Q: What does RPBE//r²SCAN+rVV10 give for the reaction 1/2 F2(g) → F(surface) on restructured form of adsorbate-free C54-TiSi2(001) after adsorbing 23.0 F per nm² (surface area of 1.57 nm² per cell) (remark: not checked against measurements; a rebuilt layer, which a real surface needn't reach; r2SCAN+rVV10's magnetism here may be an artefact)?
A: The integral reaction energy at this coverage, averaged from zero coverage is -3.72 eV and the mean energy of reaction for raising the coverage from 15.3 per nm² to this value is -3.58 eV.

Q: What does r²SCAN+rVV10 give for the reaction NH3(g) → N(surface) + 3/2 H2(g) on initially bare Rh(111), after adsorbing 1.3 N per nm² (0.75 nm² cell) (remark: this method missed its lab check; its electronic state is in doubt; r2SCAN+rVV10's magnetism here may be an artefact)?
A: The integral reaction energy at this coverage, averaged from zero coverage is 0.40 eV.

Q: What does rev-vdW-DF2//r²SCAN+rVV10 give for the reaction O(surface) + F2(g) → 2 F(surface) + 1/2 O2(g) on initially clean α-Al2O3(1-102) after 1:2 replacement of oxygen by fluorine (8.2 O nm⁻² replaced) (surface area of 1.22 nm² per cell) (remark: not checked against measurements; a rebuilt layer, which a real surface needn't reach)?
A: The integral reaction energy at this coverage, averaged from zero coverage is -4.99 eV.

Q: What does RPBE//r²SCAN+rVV10 give for the reaction H(surface) + 1/2 Br2(g) → Br(surface) + 1/2 H2(g) on H-passivated Ge(110) (one H per top Ge atom) in which 6.6 H/nm² have been swapped for Br (surface area of 1.36 nm² per cell) (remark: r2SCAN+rVV10 missed its lab check on metals)?
A: The integral reaction energy at this coverage, averaged from zero coverage is -0.85 eV.

Task: estimate the RPBE//r²SCAN+rVV10 result for the reaction 1/2 Br2(g) → Br(surface) on initially clean Ag(111) after adsorption of 1.2 Br atoms per nm² (surface area of 0.86 nm² per cell) (remark: r2SCAN+rVV10 missed its lab check).
Answer: integral reaction energy at this coverage, averaged from zero coverage -1.08 eV

Task: estimate the rev-vdW-DF2//r²SCAN+rVV10 result for the reaction HF(g) → F(surface) + 1/2 H2(g) on initially clean Au(100) after adsorption of 23.8 F atoms per nm² (surface area of 1.34 nm² per cell) (remark: r2SCAN+rVV10 missed its lab check; a rebuilt layer, which a real surface needn't reach).
Answer: integral reaction energy at this coverage, averaged from zero coverage 1.14 eV

Task: estimate the RPBE//r²SCAN+rVV10 result for the reaction O(surface) + Br2(g) → 2 Br(surface) + 1/2 O2(g) on rutile SnO2 with 3.1 substitutions per nm² (2 Br for one O) on its originally clean (110) facet (surface area of 1.29 nm² per cell) (remark: not checked against measurements; sensitive to the slab's thickness).
Answer: integral reaction energy at this coverage, averaged from zero coverage 0.29 eV

Task: estimate the rev-vdW-DF2//r²SCAN+rVV10 result for the reaction OH(surface) + HF(g) → F(surface) + H2O(g) on hydroxylated MgO(111) surface (13.1 bridging OH per nm²) after substitution of 1.1 OH per nm² with F (surface area of 0.92 nm² per cell) (remark: not checked against measurements).
Answer: integral reaction energy at this coverage, averaged from zero coverage -0.91 eV

Task: estimate the RPBE//r²SCAN+rVV10 result for the reaction H2O(g) → O(surface) + H2(g) on initially clean Ir(111) after adsorption of 7.9 O atoms per nm² (surface area of 0.76 nm² per cell) (remark: r2SCAN+rVV10 missed its lab check).
Answer: integral reaction energy at this coverage, averaged from zero coverage 1.15 eV

Q: What does r²SCAN+rVV10 give for the reaction O(surface) + 2 HF(g) → 2 F(surface) + H2O(g) on fluorinated rutile TiO2(110) after reconstruction, featuring terminal and bridging F, where each of 3.5 O per nm² is replaced by 2 F (surface area of 1.15 nm² per cell) (remark: not checked against measurements; a rebuilt layer, which a real surface needn't reach; sensitive to the slab's thickness)?
A: The integral reaction energy at this coverage, averaged from zero coverage is -1.10 eV.

Task: estimate the RPBE//r²SCAN+rVV10 result for the reaction 1/2 F2(g) → F(surface) on initially clean ZrN(100) after adsorption of 28.6 F atoms per nm² (surface area of 0.84 nm² per cell) (remark: not checked against measurements; a rebuilt layer, which a real surface needn't reach; its electronic state is in doubt; the slab may be too thin).
Answer: integral reaction energy at this coverage, averaged from zero coverage -3.85 eV and mean energy of reaction for raising the coverage from 19.1 per nm² to this value -3.74 eV

Task: estimate the rev-vdW-DF2//r²SCAN+rVV10 result for the reaction 1/2 S2(g) → S(surface) on initially clean Cu(100) after adsorption of 7.9 S atoms per nm² (surface area of 1.01 nm² per cell) (remark: r2SCAN+rVV10 missed its lab check).
Answer: integral reaction energy at this coverage, averaged from zero coverage -1.98 eV and mean energy of reaction for raising the coverage from 3.9 per nm² to this value -1.43 eV

Task: estimate the HSE06//r²SCAN+rVV10 result for the reaction 2 N(surface) + 3 H2O(g) → 3 O(surface) + 2 NH3(g) on initially bare GaN(10-10), after replacing 2 N by 3 O at 1.0 places per nm² (surface area of 0.99 nm² per cell) (remark: not checked against measurements).
Answer: integral reaction energy at this coverage, averaged from zero coverage -2.80 eV

Task: estimate the RPBE//r²SCAN+rVV10 result for the reaction HF(g) → HF(surface, split or whole) on SiO2(0001) (α-quartz, 9.7 F per nm²) after adsorbing 1.4 HF per nm² (surface area of 1.44 nm² per cell) (remark: not checked against measurements; a rebuilt layer, which a real surface needn't reach).
Answer: integral reaction energy at this coverage, averaged from zero coverage -0.29 eV and mean energy of reaction for raising the coverage from 0.7 per nm² to this value -0.33 eV

Q: What does RPBE//r²SCAN+rVV10 give for the reaction 1/2 F2(g) → F(surface) on initially clean, unterminated 4H-SiC(11-20) after adsorbing 1.9 nm⁻² of F (surface area of 1.07 nm² per cell) (remark: r2SCAN+rVV10 missed its lab check on metals)?
A: The integral reaction energy at this coverage, averaged from zero coverage is -4.13 eV.

Task: estimate the r²SCAN+rVV10 result for the reaction O(surface) + 1/2 S2(g) → S(surface) + 1/2 O2(g) on initially bare tetragonal SrTiO3(001), SrO-ended, after replacing 5.0 O per nm² by S (1.21 nm² cell) (remark: not checked against measurements).
Answer: integral reaction energy at this coverage, averaged from zero coverage 0.92 eV

Q: What does RPBE//r²SCAN+rVV10 give for the reaction 1/2 N2(g) → N(surface) on initially clean W(110) after adsorption of 7.1 N atoms per nm² (surface area of 0.85 nm² per cell) (remark: r2SCAN+rVV10 missed its lab check)?
A: The integral reaction energy at this coverage, averaged from zero coverage is -1.39 eV and the mean energy of reaction for raising the coverage from 4.7 per nm² to this value is -1.07 eV.

Q: What does (RPA+rSE)@PBEsol//r²SCAN+rVV10 give for the reaction HF(g) → HF(surface, split or whole) on hydroxylated (001)-oriented monoclinic ZrO2 with 7.5 bridging OH nm⁻², plus 5.6 adsorbed HF nm⁻² (surface area of 1.07 nm² per cell) (remark: not checked against measurements; a lower structure may exist; a rebuilt layer, which a real surface needn't reach; rSE may overbind here)?
A: The integral reaction energy at this coverage, averaged from zero coverage is -1.54 eV.

Q: What does RPBE//r²SCAN+rVV10 give for the reaction H2O(g) → O(surface) + H2(g) on initially clean cubic TaN(100) after adsorption of 7.8 O atoms per nm² (surface area of 0.77 nm² per cell) (remark: not checked against measurements; a rebuilt layer, which a real surface needn't reach; r2SCAN+rVV10's magnetism here may be an artefact; the starting surface has a lower form)?
A: The integral reaction energy at this coverage, averaged from zero coverage is -1.50 eV.

Task: estimate the r²SCAN+rVV10 result for the reaction HBr(g) → HBr(surface, split or whole) on previously adsorbate-free (110) face of GaAs loaded with 6.7 HBr per square nanometer (surface area of 1.35 nm² per cell) (remark: this method missed its lab check on metals; a rebuilt layer, which a real surface needn't reach).
Answer: integral reaction energy at this coverage, averaged from zero coverage -1.23 eV and mean energy of reaction for raising the coverage from 4.4 per nm² to this value -0.38 eV

Task: estimate the RPBE//r²SCAN+rVV10 result for the reaction H(g) → H(surface) on initially clean NbN(100) after adsorption of 10.3 H atoms per nm² (surface area of 0.78 nm² per cell) (remark: not checked against measurements; a rebuilt layer, which a real surface needn't reach).
Answer: integral reaction energy at this coverage, averaged from zero coverage -2.26 eV

Task: estimate the r²SCAN+rVV10 result for the reaction N(surface) + 3/2 Br2(g) → 3 Br(surface) + 1/2 N2(g) on reconstructed clean β-Si3N4(0001) surface after replacement of 2.0 N atoms per nm² with 3 Br each (surface area of 1.50 nm² per cell) (remark: not checked against measurements; a rebuilt layer, which a real surface needn't reach; its edge-sharing tetrahedra may be unusually reactive).
Answer: integral reaction energy at this coverage, averaged from zero coverage -8.00 eV

Task: estimate the RPBE//r²SCAN+rVV10 result for the reaction 1/2 S2(g) → S(surface) on initially clean Ru(10-10) after adsorption of 6.5 S atoms per nm² (surface area of 0.92 nm² per cell) (remark: r2SCAN+rVV10 missed its lab check; r2SCAN+rVV10's magnetism here may be an artefact).
Answer: integral reaction energy at this coverage, averaged from zero coverage -2.79 eV and mean energy of reaction for raising the coverage from 4.4 per nm² to this value -2.41 eV